Simulation summary

AlMe2Cl adsorbed on bare monoclinic HfO2(-111), adsorbed as the whole molecule, 0.76 per square nanometre / r²SCAN+rVV10 / shortest adsorbate–surface C–Hf distance 2.81 angstrom / shortest adsorbate–surface Cl–Hf distance 2.68 angstrom / shortest adsorbate–surface Al–O distance 1.76 angstrom / largest Al-Cl bond length change, adsorbed minus free molecule 0.191 angstrom / largest Al-C bond length change, adsorbed minus free molecule 0.075 angstrom
Hf/N-terminated HfN(100) with adsorbed CH₃NCH / rev-vdW-DF2 (remark: the program warned about an electronic state) / shortest C-Hf distance (adsorbate C, surface Hf) 2.34 angstrom / shortest N-Hf distance (adsorbate N, surface Hf) 2.29 angstrom / longest intra-adsorbate C-H bond length 1.12 angstrom / longest intra-adsorbate C-N bond length 1.46 angstrom